First-principles data

Cs4GaCl5 (cesium gallium chloride) in I4 by r2SCAN+rVV10 => closest Ga–Cl contact distance 2.45 Å, closest Cs–Cl contact distance 3.40 Å
Mg-Zr compound Mg5Zr7 in Cm by r2SCAN => Zr–Zr nearest-neighbor distance 3.07 Å, Mg–Mg nearest-neighbor distance 3.09 Å
Ca-Ni-Al compound CaNiAl5 in P4/mmm by r2SCAN => closest Ni–Al contact distance 2.48 Å, Al–Al nearest-neighbor distance 2.63 Å, closest Ca–Al contact distance 2.97 Å
KNp2Se6 in Immm by r2SCAN+rVV10 => Se–Se nearest-neighbor distance 2.37 Å, closest Np–Se contact distance 2.90 Å, closest K–Se contact distance 3.40 Å